Relaxed structures from a DFT study of As on Ga's site next to interstitial H in GaAs (F-43m)

They can include metastable forms and reference structures, such as a clean host or a free molecule. Learned potentials proposed many of the starting structures, and made any amorphous part.

A periodic cell (As109Ga107H, charge +1), relaxed in HSE06:
217
Lattice="0 0 -17.0037 17.0042 0 0 0 -17.0043 0" pbc="T T T"
Ga 0.002 -5.684 -17.002
Ga 5.689 -5.689 -16.996
Ga 2.89 -2.891 -16.992
Ga 5.684 -0.002 -17.002
As 0.37 -0.37 -16.634
H 1.268 -1.268 -15.736
As 7.09 -15.585 -15.587
As 12.741 -15.561 -15.61
As 4.247 -12.757 -15.582
As 9.916 -12.748 -15.59
As 15.561 -12.741 -15.611
As 1.417 -9.915 -15.587
As 7.084 -9.921 -15.587
As 12.748 -9.916 -15.59
As 4.254 -7.09 -15.586
As 9.921 -7.084 -15.587
As 15.585 -7.09 -15.587
As 1.417 -4.263 -15.587
As 7.09 -4.254 -15.586
As 12.757 -4.248 -15.582
As 4.263 -1.417 -15.587
As 9.915 -1.417 -15.587
As 1.498 -15.501 -15.506
As 15.501 -1.498 -15.506
Ga 5.68 -14.169 -14.169
Ga 11.329 -14.16 -14.171
Ga 2.832 -11.329 -14.172
Ga 8.503 -11.333 -14.17
Ga 14.16 -11.329 -14.171
Ga 0 -8.504 -14.167
Ga 5.671 -8.506 -14.167
Ga 11.333 -8.503 -14.17
Ga 2.842 -5.678 -14.162
Ga 8.505 -5.671 -14.167
Ga 14.169 -5.68 -14.169
Ga 5.678 -2.842 -14.163
Ga 11.329 -2.832 -14.172
Ga 8.504 0 -14.167
Ga 14.12 -16.933 -14.149
Ga 16.933 -14.12 -14.149
Ga 0.012 -2.891 -14.114
Ga 2.89 -0.012 -14.114
As 9.921 -15.586 -12.755
As 1.422 -12.757 -12.757
As 7.089 -12.751 -12.752
As 12.749 -12.749 -12.754
As 4.253 -9.923 -12.751
As 9.918 -9.918 -12.753
As 15.586 -9.921 -12.755
As 1.418 -7.09 -12.75
As 7.086 -7.086 -12.752
As 12.751 -7.089 -12.752
As 4.253 -4.253 -12.752
As 9.923 -4.253 -12.751
As 7.09 -1.418 -12.75
As 12.757 -1.422 -12.757
As 4.281 -15.574 -12.723
As 15.583 -15.583 -12.735
As 15.574 -4.281 -12.723
As 1.417 -1.417 -12.741
Ga 11.336 -17.001 -11.335
Ga 2.835 -14.169 -11.324
Ga 8.505 -14.171 -11.334
Ga 14.157 -14.157 -11.325
Ga 5.671 -11.338 -11.333
Ga 11.334 -11.334 -11.333
Ga 17.001 -11.336 -11.335
Ga 2.837 -8.506 -11.333
Ga 8.503 -8.503 -11.334
Ga 14.17 -8.506 -11.334
Ga 0.008 -5.689 -11.316
Ga 5.671 -5.671 -11.333
Ga 11.338 -5.671 -11.333
Ga 2.842 -2.842 -11.326
Ga 8.505 -2.837 -11.333
Ga 14.169 -2.835 -11.324
Ga 0.002 -0.002 -11.32
Ga 5.689 -0.008 -11.316
As 1.417 -15.585 -9.914
As 7.096 -15.586 -9.909
As 12.751 -15.586 -9.917
As 4.252 -12.751 -9.915
As 9.919 -12.752 -9.918
As 15.586 -12.751 -9.917
As 1.417 -9.921 -9.92
As 7.085 -9.919 -9.919
As 12.752 -9.919 -9.918
As 4.252 -7.086 -9.918
As 9.919 -7.086 -9.919
As 15.585 -7.096 -9.909
As 1.418 -4.254 -9.914
As 7.086 -4.252 -9.918
As 12.751 -4.252 -9.915
As 4.254 -1.418 -9.914
As 9.92 -1.417 -9.92
As 15.585 -1.417 -9.914
Ga 14.168 -17.001 -8.499
Ga 5.67 -14.171 -8.499
Ga 11.334 -14.168 -8.499
Ga 17.001 -14.169 -8.499
Ga 2.834 -11.333 -8.501
Ga 8.503 -11.336 -8.502
Ga 14.168 -11.335 -8.499
Ga 0 -8.511 -8.493
Ga 5.67 -8.503 -8.502
Ga 11.335 -8.503 -8.502
Ga 2.837 -5.671 -8.499
Ga 8.503 -5.67 -8.502
Ga 14.17 -5.67 -8.499
Ga 0 -2.838 -8.5
Ga 5.671 -2.837 -8.499
Ga 11.333 -2.835 -8.501
Ga 2.837 0 -8.5
Ga 8.511 0 -8.493
As 4.249 -15.586 -7.083
As 9.927 -15.587 -7.078
As 15.584 -15.584 -7.084
As 7.086 -12.752 -7.085
As 12.752 -12.753 -7.085
As 1.414 -12.748 -7.089
As 4.251 -9.918 -7.086
As 9.919 -9.919 -7.086
As 15.587 -9.927 -7.078
As 1.417 -7.084 -7.084
As 7.085 -7.085 -7.085
As 12.752 -7.086 -7.085
As 4.253 -4.253 -7.082
As 9.918 -4.252 -7.086
As 15.586 -4.249 -7.083
As 1.417 -1.417 -7.089
As 7.084 -1.417 -7.084
As 12.748 -1.414 -7.089
Ga 5.669 -17.001 -5.669
Ga 11.347 -17.002 -5.658
Ga 2.833 -14.16 -5.676
Ga 8.505 -14.168 -5.67
Ga 14.167 -14.167 -5.664
Ga 5.671 -11.334 -5.671
Ga 11.336 -11.336 -5.669
Ga 17.002 -11.347 -5.658
Ga 2.834 -8.503 -5.671
Ga 8.503 -8.503 -5.669
Ga 14.168 -8.505 -5.67
Ga 5.671 -5.671 -5.667
Ga 11.334 -5.671 -5.671
Ga 17.001 -5.669 -5.669
Ga 2.832 -2.832 -5.675
Ga 8.503 -2.835 -5.671
Ga 14.16 -2.833 -5.676
Ga 0.001 -0.001 -5.676
As 1.394 -15.561 -4.264
As 7.087 -15.586 -4.254
As 9.919 -12.753 -4.252
As 4.25 -12.749 -4.256
As 1.414 -9.916 -4.256
As 7.086 -9.919 -4.252
As 12.752 -9.919 -4.252
As 4.252 -7.089 -4.254
As 9.919 -7.086 -4.252
As 15.586 -7.087 -4.254
As 7.089 -4.252 -4.254
As 12.749 -4.25 -4.256
As 9.916 -1.414 -4.256
As 15.561 -1.394 -4.264
As 12.765 -15.585 -4.239
As 15.585 -12.765 -4.239
As 1.422 -4.247 -4.247
As 4.247 -1.422 -4.247
Ga 2.855 -16.933 -2.885
Ga 16.933 -2.855 -2.885
Ga 8.506 -17.001 -2.836
Ga 14.21 -16.957 -2.794
Ga 5.679 -14.157 -2.847
Ga 11.34 -14.167 -2.838
Ga 16.957 -14.21 -2.794
Ga 2.833 -11.329 -2.845
Ga 8.505 -11.335 -2.836
Ga 14.167 -11.34 -2.838
Ga 5.67 -8.506 -2.834
Ga 11.335 -8.505 -2.836
Ga 17 -8.506 -2.836
Ga 2.835 -5.68 -2.835
Ga 8.505 -5.67 -2.834
Ga 14.157 -5.679 -2.847
Ga 5.68 -2.835 -2.835
Ga 11.329 -2.833 -2.845
As 1.498 -1.498 -1.504
As 4.27 -15.583 -1.421
As 9.921 -15.584 -1.42
As 7.087 -12.751 -1.418
As 12.765 -12.765 -1.419
As 1.394 -12.741 -1.444
As 4.249 -9.921 -1.419
As 9.927 -9.927 -1.418
As 15.584 -9.921 -1.42
As 1.417 -7.09 -1.419
As 7.095 -7.096 -1.419
As 12.751 -7.087 -1.418
As 4.281 -4.281 -1.43
As 15.583 -4.27 -1.421
As 9.921 -4.249 -1.419
As 7.09 -1.417 -1.419
As 12.741 -1.394 -1.444
As 15.696 -15.696 -1.308
Ga 2.855 -14.12 -0.072
Ga 14.12 -2.855 -0.071
Ga 8.506 -14.168 -0.004
Ga 14.21 -14.21 -0.048
Ga 0.001 -11.328 0.001
Ga 5.669 -11.336 -0.004
Ga 11.347 -11.347 -0.003
Ga 2.837 -8.504 -0.001
Ga 8.511 -8.511 0
Ga 14.168 -8.506 -0.004
Ga 11.336 -5.669 -0.004
Ga 8.504 -2.838 -0.001
Ga 11.328 -0.001 0.001

A periodic cell (As109Ga107H, net moment 1 μB), relaxed in HSE06:
217
Lattice="0 0 -17.0037 17.0042 0 0 0 -17.0043 0" pbc="T T T"
As 16.974 -16.973 -16.976
Ga 2.864 -14.136 -17
Ga 14.147 -14.148 -16.986
Ga 0 -11.331 -17.002
Ga 5.683 -11.323 -17.002
Ga 8.516 -8.516 -17.001
Ga 5.71 -5.71 -17.002
Ga 11.323 -5.683 -17.002
Ga 14.136 -2.865 -17
Ga 11.331 -0.001 -17.002
Ga 2.905 -2.905 -16.928
As 7.083 -15.586 -15.586
As 12.746 -15.588 -15.583
As 1.456 -15.512 -15.558
As 9.918 -12.753 -15.586
As 4.27 -12.727 -15.579
As 15.587 -12.746 -15.583
As 1.418 -9.916 -15.585
As 7.093 -9.915 -15.584
As 12.752 -9.918 -15.586
As 4.257 -7.09 -15.584
As 9.914 -7.093 -15.584
As 15.585 -7.084 -15.586
As 1.404 -4.262 -15.569
As 7.09 -4.257 -15.584
As 12.727 -4.27 -15.579
As 15.512 -1.456 -15.558
As 4.262 -1.404 -15.569
As 9.916 -1.418 -15.585
Ga 2.837 -16.991 -14.164
Ga 5.668 -14.167 -14.168
Ga 11.332 -14.169 -14.167
Ga 0 -14.146 -14.151
Ga 2.837 -11.328 -14.164
Ga 8.503 -11.337 -14.168
Ga 14.169 -11.332 -14.167
Ga -0.001 -8.502 -14.169
Ga 5.671 -8.505 -14.166
Ga 11.337 -8.503 -14.168
Ga 2.837 -5.677 -14.162
Ga 8.505 -5.671 -14.166
Ga 14.167 -5.668 -14.168
Ga 5.677 -2.837 -14.162
Ga 11.327 -2.837 -14.164
Ga 16.991 -2.837 -14.164
Ga 8.501 0.001 -14.169
Ga 14.146 -0.001 -14.152
As 9.918 -15.587 -12.751
As 15.588 -15.589 -12.759
As 7.088 -12.754 -12.751
As 12.753 -12.754 -12.753
As 9.921 -9.921 -12.751
As 15.587 -9.918 -12.751
As 7.087 -7.087 -12.753
As 12.753 -7.088 -12.751
As 4.251 -4.252 -12.753
As 1.412 -1.412 -12.761
As 4.255 -15.582 -12.744
As 1.422 -12.74 -12.742
As 4.255 -9.917 -12.748
As 1.417 -7.089 -12.748
As 9.917 -4.255 -12.748
As 15.582 -4.256 -12.744
As 7.089 -1.417 -12.748
As 12.74 -1.422 -12.742
Ga 2.835 -14.166 -11.331
Ga 8.504 -14.17 -11.334
Ga 14.172 -14.173 -11.339
Ga 0 -11.333 -11.332
Ga 5.671 -11.337 -11.335
Ga 11.338 -11.338 -11.335
Ga 2.837 -8.503 -11.333
Ga 8.504 -8.504 -11.336
Ga 14.169 -8.504 -11.334
Ga -0.001 -5.673 -11.331
Ga 5.671 -5.671 -11.337
Ga 11.336 -5.671 -11.335
Ga 2.831 -2.832 -11.341
Ga 8.503 -2.838 -11.333
Ga 14.166 -2.835 -11.331
Ga -0.002 0.001 -11.336
Ga 5.672 0 -11.331
Ga 11.333 -0.001 -11.332
As 1.417 -15.587 -9.919
As 7.09 -15.586 -9.918
As 12.755 -15.587 -9.921
As 4.254 -12.751 -9.918
As 9.922 -12.754 -9.918
As 15.587 -12.755 -9.921
As 1.42 -9.923 -9.923
As 7.087 -9.92 -9.919
As 12.754 -9.922 -9.918
As 4.254 -7.085 -9.92
As 9.92 -7.087 -9.919
As 15.586 -7.09 -9.918
As 7.084 -4.254 -9.92
As 12.75 -4.255 -9.918
As 1.417 -4.25 -9.922
As 4.249 -1.418 -9.922
As 9.922 -1.42 -9.923
As 15.587 -1.417 -9.919
Ga 0 -14.171 -8.503
Ga 5.671 -14.168 -8.505
Ga 11.341 -14.171 -8.502
Ga 2.837 -11.334 -8.504
Ga 8.505 -11.337 -8.503
Ga 14.171 -11.341 -8.502
Ga -0.001 -8.516 -8.513
Ga 5.67 -8.503 -8.503
Ga 11.337 -8.505 -8.503
Ga 2.837 -5.667 -8.506
Ga 8.502 -5.671 -8.503
Ga 14.168 -5.671 -8.505
Ga -0.001 -2.837 -8.503
Ga 5.667 -2.838 -8.506
Ga 11.334 -2.837 -8.504
Ga 2.836 0.001 -8.503
Ga 8.516 0.001 -8.513
Ga 14.17 0 -8.503
As 4.257 -15.586 -7.09
As 9.923 -15.587 -7.089
As 15.587 -15.587 -7.083
As 7.089 -12.755 -7.087
As 12.756 -12.757 -7.084
As 1.417 -12.749 -7.091
As 4.255 -9.92 -7.086
As 9.921 -9.921 -7.086
As 15.587 -9.923 -7.089
As 1.423 -7.108 -7.111
As 7.086 -7.086 -7.086
As 12.755 -7.089 -7.088
As 4.25 -4.251 -7.085
As 9.92 -4.255 -7.086
As 15.585 -4.257 -7.09
As 1.42 -1.42 -7.088
As 7.108 -1.423 -7.111
As 12.749 -1.417 -7.091
Ga 2.839 -14.161 -5.679
Ga 8.51 -14.169 -5.671
Ga 14.172 -14.172 -5.662
Ga 0.002 -11.335 -5.67
Ga 5.673 -11.338 -5.672
Ga 11.339 -11.339 -5.67
Ga 2.838 -8.503 -5.671
Ga 8.504 -8.504 -5.67
Ga 14.168 -8.51 -5.671
Ga 0 -5.709 -5.707
Ga 5.669 -5.669 -5.669
Ga 11.337 -5.673 -5.672
Ga 2.834 -2.835 -5.663
Ga 8.503 -2.839 -5.671
Ga 14.161 -2.84 -5.679
Ga 0.004 -0.004 -5.675
Ga 5.709 0 -5.707
Ga 11.334 -0.002 -5.67
As 1.408 -15.569 -4.264
As 7.092 -15.585 -4.259
As 4.254 -12.751 -4.253
As 9.922 -12.752 -4.254
As 1.419 -9.918 -4.254
As 7.087 -9.921 -4.255
As 12.752 -9.922 -4.254
As 4.252 -7.085 -4.252
As 9.921 -7.088 -4.255
As 15.584 -7.093 -4.26
As 1.395 -4.3 -4.298
As 7.084 -4.252 -4.252
As 12.75 -4.254 -4.253
As 4.299 -1.395 -4.298
As 9.917 -1.419 -4.254
As 15.569 -1.408 -4.264
As 12.748 -15.587 -4.248
As 15.587 -12.748 -4.248
Ga 2.908 -16.925 -2.904
Ga 16.925 -2.908 -2.904
Ga 0.008 -14.159 -2.831
Ga 5.682 -14.161 -2.84
Ga 11.333 -14.168 -2.832
Ga 2.838 -11.331 -2.837
Ga 8.507 -11.336 -2.837
Ga 14.168 -11.333 -2.832
Ga -0.001 -8.503 -2.837
Ga 5.671 -8.505 -2.838
Ga 11.335 -8.507 -2.837
Ga 2.836 -5.665 -2.833
Ga 8.504 -5.671 -2.838
Ga 14.161 -5.682 -2.84
Ga 5.665 -2.836 -2.833
Ga 11.331 -2.838 -2.837
Ga 8.503 0.001 -2.837
Ga 14.159 -0.009 -2.831
H 2.65 -2.651 -2.659
As 1.761 -1.762 -1.767
As 4.267 -15.564 -1.408
As 9.917 -15.587 -1.417
As 15.545 -15.545 -1.426
As 1.423 -12.745 -1.414
As 7.092 -12.747 -1.418
As 12.745 -12.745 -1.419
As 4.255 -9.917 -1.418
As 9.924 -9.925 -1.42
As 15.587 -9.917 -1.417
As 1.42 -7.088 -1.42
As 7.111 -7.111 -1.424
As 12.747 -7.092 -1.418
As 4.3 -4.301 -1.392
As 9.917 -4.255 -1.418
As 15.564 -4.268 -1.408
As 7.088 -1.42 -1.42
As 12.745 -1.423 -1.414
Ga 8.502 -14.17 0.001
Ga 11.334 -11.334 0.002
Ga 2.838 -8.503 0.001
Ga 14.169 -8.502 0.001
Ga 0.003 -5.676 -0.004
Ga 8.503 -2.838 0.001
Ga 5.676 -0.003 -0.004

A periodic cell (As109Ga107H, charge -1), relaxed in HSE06:
217
Lattice="0 0 -17.0037 17.0042 0 0 0 -17.0043 0" pbc="T T T"
Ga 0.002 -11.344 -17.002
Ga 5.685 -11.323 -17
Ga 11.322 -5.685 -16.999
Ga 11.344 -0.002 -17.002
As 0.34 -0.341 -16.664
H 1.246 -1.247 -15.758
As 7.086 -15.586 -15.587
As 12.759 -15.568 -15.607
As 9.918 -12.751 -15.588
As 15.568 -12.76 -15.608
As 4.273 -12.731 -15.588
As 1.417 -9.919 -15.587
As 7.094 -9.911 -15.583
As 12.75 -9.918 -15.588
As 4.254 -7.088 -15.585
As 9.911 -7.094 -15.583
As 15.585 -7.086 -15.587
As 7.088 -4.254 -15.585
As 12.73 -4.274 -15.588
As 1.414 -4.247 -15.59
As 4.247 -1.414 -15.59
As 9.919 -1.417 -15.587
As 1.555 -15.433 -15.449
As 15.431 -1.555 -15.448
Ga 5.671 -14.168 -14.166
Ga 11.341 -14.174 -14.18
Ga 2.835 -11.336 -14.169
Ga 8.505 -11.336 -14.168
Ga 14.174 -11.341 -14.18
Ga -0.001 -8.504 -14.169
Ga 5.668 -8.503 -14.167
Ga 11.336 -8.505 -14.168
Ga 2.829 -5.667 -14.175
Ga 8.503 -5.669 -14.167
Ga 14.168 -5.671 -14.166
Ga 5.667 -2.829 -14.175
Ga 11.336 -2.835 -14.169
Ga 8.504 0 -14.169
Ga 2.88 -16.977 -14.124
Ga 14.123 -16.99 -14.149
Ga 16.989 -14.124 -14.15
Ga 16.976 -2.88 -14.125
As 9.922 -15.586 -12.753
As 15.587 -15.587 -12.757
As 7.089 -12.751 -12.751
As 12.753 -12.754 -12.757
As 4.254 -9.921 -12.75
As 9.92 -9.92 -12.751
As 15.586 -9.922 -12.753
As 1.419 -7.088 -12.75
As 7.084 -7.084 -12.751
As 12.751 -7.09 -12.751
As 9.92 -4.254 -12.75
As 4.248 -4.248 -12.756
As 1.414 -1.415 -12.758
As 7.088 -1.419 -12.75
As 4.299 -15.584 -12.706
As 1.416 -12.731 -12.731
As 15.584 -4.299 -12.706
As 12.73 -1.417 -12.73
Ga 2.838 -14.168 -11.333
Ga 8.506 -14.171 -11.336
Ga 14.172 -14.172 -11.339
Ga 0.005 -11.323 -11.319
Ga 5.67 -11.338 -11.334
Ga 11.339 -11.339 -11.337
Ga 2.837 -8.503 -11.336
Ga 8.502 -8.503 -11.336
Ga 14.171 -8.506 -11.336
Ga 0.001 -5.699 -11.305
Ga 5.666 -5.666 -11.339
Ga 11.338 -5.67 -11.334
Ga 2.829 -2.829 -11.338
Ga 8.503 -2.837 -11.336
Ga 14.168 -2.838 -11.333
Ga 0.002 -0.002 -11.337
Ga 5.699 -0.002 -11.305
Ga 11.322 -0.005 -11.319
As 1.417 -15.586 -9.919
As 7.104 -15.583 -9.9
As 12.751 -15.586 -9.918
As 4.253 -12.751 -9.915
As 9.92 -12.752 -9.919
As 15.586 -12.752 -9.918
As 1.421 -9.911 -9.91
As 7.086 -9.919 -9.918
As 12.752 -9.92 -9.919
As 4.253 -7.084 -9.92
As 9.919 -7.086 -9.918
As 15.583 -7.105 -9.9
As 1.419 -4.254 -9.916
As 7.084 -4.253 -9.92
As 12.751 -4.253 -9.915
As 4.254 -1.419 -9.916
As 9.911 -1.421 -9.91
As 15.585 -1.417 -9.919
Ga 14.171 -17.002 -8.5
Ga 5.668 -14.171 -8.498
Ga 11.337 -14.169 -8.501
Ga 17.002 -14.171 -8.5
Ga 2.836 -11.336 -8.499
Ga 8.503 -11.337 -8.501
Ga 14.169 -11.337 -8.501
Ga 0.001 -8.512 -8.493
Ga 5.669 -8.503 -8.502
Ga 11.337 -8.503 -8.501
Ga 2.837 -5.669 -8.501
Ga 8.502 -5.669 -8.502
Ga 14.171 -5.668 -8.498
Ga 0 -2.836 -8.501
Ga 5.668 -2.838 -8.501
Ga 11.336 -2.836 -8.499
Ga 2.836 0 -8.501
Ga 8.512 -0.001 -8.492
As 4.252 -15.586 -7.082
As 9.92 -15.585 -7.084
As 15.586 -15.587 -7.081
As 1.417 -12.751 -7.087
As 7.085 -12.752 -7.084
As 12.751 -12.751 -7.087
As 4.254 -9.92 -7.084
As 9.919 -9.919 -7.085
As 15.585 -9.92 -7.084
As 1.421 -7.094 -7.094
As 7.086 -7.086 -7.085
As 12.752 -7.085 -7.084
As 4.254 -4.254 -7.084
As 9.92 -4.254 -7.084
As 15.586 -4.252 -7.082
As 1.417 -1.417 -7.086
As 7.094 -1.421 -7.094
As 12.75 -1.417 -7.086
Ga 11.333 -17.001 -5.671
Ga 2.825 -14.174 -5.663
Ga 8.503 -14.169 -5.667
Ga 14.166 -14.166 -5.664
Ga 5.668 -11.339 -5.665
Ga 11.337 -11.337 -5.667
Ga 17.001 -11.334 -5.671
Ga 2.836 -8.505 -5.668
Ga 8.503 -8.503 -5.667
Ga 14.169 -8.503 -5.667
Ga 0.005 -5.685 -5.682
Ga 5.67 -5.67 -5.666
Ga 11.339 -5.668 -5.665
Ga 2.835 -2.835 -5.669
Ga 8.505 -2.836 -5.668
Ga 14.174 -2.825 -5.663
Ga 0.002 -0.002 -5.66
Ga 5.685 -0.005 -5.682
As 7.086 -15.586 -4.253
As 12.741 -15.587 -4.264
As 4.247 -12.754 -4.251
As 9.917 -12.751 -4.253
As 15.587 -12.741 -4.264
As 1.417 -9.918 -4.254
As 7.085 -9.92 -4.252
As 12.751 -9.917 -4.253
As 4.253 -7.09 -4.253
As 9.92 -7.085 -4.252
As 15.586 -7.086 -4.253
As 1.417 -4.274 -4.274
As 7.09 -4.253 -4.253
As 12.754 -4.248 -4.251
As 4.274 -1.417 -4.275
As 9.918 -1.417 -4.254
As 1.397 -15.568 -4.245
As 15.568 -1.397 -4.245
Ga 2.855 -16.99 -2.882
Ga 16.99 -2.854 -2.881
Ga 8.505 -17.002 -2.834
Ga 14.197 -16.922 -2.808
Ga 5.666 -14.172 -2.833
Ga 11.34 -14.166 -2.839
Ga 16.922 -14.197 -2.808
Ga 2.825 -11.341 -2.831
Ga 8.503 -11.337 -2.835
Ga 14.166 -11.341 -2.839
Ga 5.668 -8.506 -2.834
Ga 11.337 -8.503 -2.835
Ga 17.002 -8.505 -2.834
Ga 2.838 -5.671 -2.836
Ga 8.506 -5.668 -2.834
Ga 14.172 -5.665 -2.833
Ga 5.671 -2.838 -2.836
Ga 11.341 -2.825 -2.831
As 1.555 -1.554 -1.573
As 4.247 -15.587 -1.418
As 9.923 -15.587 -1.418
As 15.636 -15.636 -1.369
As 1.397 -12.76 -1.436
As 7.086 -12.752 -1.419
As 12.741 -12.741 -1.418
As 4.251 -9.922 -1.418
As 9.92 -9.92 -1.42
As 15.586 -9.924 -1.418
As 1.417 -7.086 -1.419
As 7.104 -7.104 -1.421
As 12.751 -7.086 -1.419
As 4.298 -4.298 -1.42
As 9.922 -4.252 -1.418
As 15.587 -4.247 -1.418
As 7.086 -1.417 -1.419
As 12.759 -1.397 -1.436
Ga 14.197 -14.197 -0.082
Ga 8.505 -14.171 -0.003
Ga 2.854 -14.124 -0.015
Ga 11.333 -11.334 -0.004
Ga 2.836 -8.504 -0.001
Ga 8.512 -8.512 0.001
Ga 14.171 -8.505 -0.003
Ga 0.002 -5.668 0.001
Ga 5.699 -5.699 0.001
Ga 2.879 -2.879 -0.028
Ga 14.123 -2.855 -0.015
Ga 8.504 -2.836 -0.001
Ga 5.667 -0.002 0.001
